First-principles data

* monoclinic InBNP (Cm, No. 8), (010) face, 7.5 Å film: r2SCAN meta-GGA (remark: doubtful: the cells may differ in a second way, such as a distortion that only some of them made, so their differences needn't come from the stated change) surface energy per unit area -0.2 J/m2